rhombohedral HfZrCN in R3m, rhombohedral, Se substitutional on N (Se$_{N}$), sublattice concentration 1/7 by GGA-PBEsol => density of states within about 0.4 eV of the Fermi level 0.258 states/eV per atom
Cu5Al3 in C2/m, Mn substituting for Cu (next to 2 Al and 10 Cu), 1 in 15 by RPBE => density of states within about 0.4 eV of the Fermi level 0.335 states/eV per atom, spin polarisation near the Fermi level -10.30 %, net spin moment of the cell 3.707 μB, largest spin moment on one atom 3.336 μB
Pb$_3$SiC$_2$, B substitutional on C (B$_{C}$) (4-fold site) in a sheet, sublattice concentration 1/8 by GGA-PBEsol => density of states within about 0.4 eV of the Fermi level 0.300 states/eV per atom
NiCo2S4 in Fd-3m, P substituting for S, 12.5% P by LAK => density of states within about 0.4 eV of the Fermi level 0.556 states/eV per atom